First-principles data

La₅Zn₂O₂ (Ima2); r2SCAN+rVV10; bulk modulus: 59 GPa